Q: What does ωB97M-V//ωB97X-D3(BJ) (ωB97X-V for some structures) give for the gas-phase oxidative addition Ru(PhEt) + H2O → RuH(PhEt)(OH) (PhEt: ethylbenzene)?
A: The Eckart transmission coefficient at 100 °C for the highest-energy transition state of the singlet path is 2.4, the Eckart transmission coefficient at 200 °C for the highest-energy transition state of the singlet path is 1.7, the Eckart transmission coefficient at 300 °C for the highest-energy transition state of the singlet path is 1.4 and the Eckart transmission coefficient at 400 °C for the highest-energy transition state of the singlet path is 1.3.

Task: estimate the ωB97M-V//ωB97X-D3(BJ) (ωB97X-V for some structures) result for the gas-phase reaction WCl5 + Si(NH2)4 → W(NHSi(NH2)3)Cl4 + HCl (second reactant: a molecular model of an amino group; surface modeled: silicon nitride) (remark: another of the model's groups binds in the highest saddle, which may lie too low).
Answer: ratio of the Eckart tunneling-corrected to the uncorrected rate constant for the highest TS at 100 °C 1, ratio of the Eckart tunneling-corrected to the uncorrected rate constant for the highest TS at 200 °C 1, ratio of the Eckart tunneling-corrected to the uncorrected rate constant for the highest TS at 300 °C 1 and ratio of the Eckart tunneling-corrected to the uncorrected rate constant for the highest TS at 400 °C 1

Task: estimate the ωB97M-V//ωB97X-D3(BJ) result for the gas-phase protolysis Rh(CH2CHCH2)3 + H2O2 → Rh(CH2CHCH2)2(OOH) + CH3CHCH2.
Answer: ratio of the Eckart tunneling-corrected to the uncorrected rate constant for the highest TS at 100 °C 2.4, ratio of the Eckart tunneling-corrected to the uncorrected rate constant for the highest TS at 200 °C 1.8, ratio of the Eckart tunneling-corrected to the uncorrected rate constant for the highest TS at 300 °C 1.5 and ratio of the Eckart tunneling-corrected to the uncorrected rate constant for the highest TS at 400 °C 1.4

Task: estimate the ωB97M-V//ωB97X-D3(BJ) result for the oxidative addition Ni(CO)3(g) + HI(g) → NiHI(CO)3(g).
Answer: ratio of the Eckart tunneling-corrected to the uncorrected rate constant for the highest TS at 100 °C 1, ratio of the Eckart tunneling-corrected to the uncorrected rate constant for the highest TS at 200 °C 1, ratio of the Eckart tunneling-corrected to the uncorrected rate constant for the highest TS at 300 °C 1 and ratio of the Eckart tunneling-corrected to the uncorrected rate constant for the highest TS at 400 °C 1

Q: What does ωB97M-V//ωB97X-D3(BJ) give for the gas-phase protolysis MoH2Cp2 + HI → MoHCp2I + H2?
A: The ratio of the Eckart tunneling-corrected to the uncorrected rate constant for the highest TS at 100 °C is 1.3, the ratio of the Eckart tunneling-corrected to the uncorrected rate constant for the highest TS at 200 °C is 1.2, the ratio of the Eckart tunneling-corrected to the uncorrected rate constant for the highest TS at 300 °C is 1.1 and the ratio of the Eckart tunneling-corrected to the uncorrected rate constant for the highest TS at 400 °C is 1.1.

Q: What does ωB97M-V//ωB97X-D3(BJ) give for the gas-phase reaction RuO4 + SiH(OSiH3)3 → RuO2(OSi(OSiH3)3)(OH) (second reactant: a molecular model of a hydride; surface modeled: silica)?
A: The ratio of the Eckart tunneling-corrected to the uncorrected rate constant for the highest TS at 100 °C is 1.3, the ratio of the Eckart tunneling-corrected to the uncorrected rate constant for the highest TS at 200 °C is 1.2, the ratio of the Eckart tunneling-corrected to the uncorrected rate constant for the highest TS at 300 °C is 1.1 and the ratio of the Eckart tunneling-corrected to the uncorrected rate constant for the highest TS at 400 °C is 1.1.

Q: What does ωB97M-V//ωB97X-D3(BJ) give for the gas-phase protolysis IrF6 + N2H4 → Ir(NH2NH)F5 + HF (remark: spin-contaminated)?
A: The Eckart tunneling factor at the highest transition state (100 °C, doublet path) is 1, the Eckart tunneling factor at the highest transition state (200 °C, doublet path) is 1, the Eckart tunneling factor at the highest transition state (300 °C, doublet path) is 1 and the Eckart tunneling factor at the highest transition state (400 °C, doublet path) is 1.

Q: What does ωB97M-V//ωB97X-D3(BJ) give for the gas-phase reaction MoOF4 + SiCl(OSiH3)3 → MoOClF3 + SiF(OSiH3)3 (second reactant: a molecular model of a chloride; surface modeled: silica)?
A: The ratio of the Eckart tunneling-corrected to the uncorrected rate constant for the highest TS at 100 °C is 1, the ratio of the Eckart tunneling-corrected to the uncorrected rate constant for the highest TS at 200 °C is 1, the ratio of the Eckart tunneling-corrected to the uncorrected rate constant for the highest TS at 300 °C is 1 and the ratio of the Eckart tunneling-corrected to the uncorrected rate constant for the highest TS at 400 °C is 1.